First-principles data

Within r²SCAN, austenitic Ni₂MnGa is found to have a density of 8.37 g/cm³, an energy above competing phases of 11 meV/atom, a cohesive energy of 4.22 eV/atom and a states at Fermi level of 0.81 per eV per atom. In the lab, it shows a density of 8.09 g/cm³ (L21, powder, X-ray density from cell 5.835 A, X-ray diffraction).